First-principles data

| crystal | symmetry | case | functional | result |
|---|---|---|---|---|
| SiGeP2O | P2_1 | (010) plane strained biaxially by +0.5% | SevenNet-l3i5+D3(BJ) (machine-learned potential) | energy difference ΔE with respect to the unstrained lattice 0.391 meV atom⁻¹; average in-plane stress (tensile positive) 0.738 GPa |
| ordered Cd0.5Hg0.5S | P3m1 | (0001) plane strained biaxially by +1.5% | Stillinger-Weber (force field) | energy difference ΔE with respect to the unstrained lattice 4.318 meV atom⁻¹; average in-plane stress (tensile positive) 1.817 GPa |
| ordered Ba0.5Sr0.5TiO3 | P4mm | +2.4% strain along [100], no Poisson relaxation | RPBE | energy difference ΔE with respect to the unstrained lattice 5.415 meV atom⁻¹; uniaxial normal stress (compression negative) 5.291 GPa |
| 4H-silicon carbide | - | +2.25% (0001) biaxial strain, out-of-plane dimension fixed | vdW-DF-C09 | energy difference ΔE with respect to the unstrained lattice 19.03 meV atom⁻¹; average in-plane stress (tensile positive) 12.14 GPa |
| TiTaW | Imma | uniaxial [001] strain of -1.2% | SevenNet-l3i5 (machine-learned potential) | energy difference ΔE with respect to the unstrained lattice 1.015 meV atom⁻¹; uniaxial normal stress (compression negative) -1.589 GPa |
| ordered W0.5Mo0.5S0.5Se1.5 | P3m1 | (0001) plane strained biaxially by -1.5% | PET-OMat-S+D3(BJ) (machine-learned potential) | energy difference ΔE with respect to the unstrained lattice 6.232 meV atom⁻¹; average in-plane stress (tensile positive) -3.562 GPa |
| Ag2CuSn | Pmm2 | +1% uniaxial strain along [001], other dimensions held | PET-OMat-S (machine-learned potential) | energy difference ΔE with respect to the unstrained lattice 0.598 meV atom⁻¹; uniaxial normal stress (compression negative) 0.958 GPa |
| Ti2N2O | Cmc21 | -4.5% uniaxial strain along [100], other dimensions held | vdW-DF | energy difference ΔE with respect to the unstrained lattice 13.68 meV atom⁻¹; uniaxial normal stress (compression negative) -5.398 GPa |